{"compound": "N-doped amorphous Ga-Zn-O (one N_O, Ga:Zn = 1:1)", "system": "at an O site originally bonded to Ga at 1.88 Å, Ga at 1.88 Å, Ga at 1.97 Å, Fermi level at the conduction band minimum, against ½N2 and ½O2", "method": "HISS", "remark": "a learned potential made the glass; not checked against measurements, and a related check on crystals missed; one site in one model", "formation energy (charge +1) [eV]": 6.69, "formation energy (charge -1) [eV]": 2.78}
{"compound": "F on O's site in amorphous In-Ga-Zn oxide (In:Ga:Zn = 1:2:1)", "system": "at an O site originally bonded to Ga at 1.95 Å, Ga at 1.98 Å, Zn at 2.03 Å, In at 2.16 Å, Fermi level at the conduction band minimum, against ½F2 and ½O2", "method": "HISS", "remark": "a learned potential made the glass; not checked against measurements; one site in one model; the ion has left its site, so it's more like an interstitial near a neutral vacancy", "formation energy (charge -1) [eV]": 0.50}
{"compound": "Al/Ir-terminated IrAl(110) with adsorbed cyclo-C(CCH)CCHCHCH", "method": "optB88-vdW//rev-vdW-DF2", "remark": "the same calculation in rev-vdW-DF2 missed its lab check", "formation energy (against CH4(g) and H2(g)) [eV]": 8.37}
{"compound": "CH3CHCHC adsorbate on RuAl(100), Al-terminated", "method": "RPBE//rev-vdW-DF2", "remark": "the same calculation in rev-vdW-DF2 missed its lab check", "formation energy (against CH4(g) and H2(g)) [eV]": 5.34}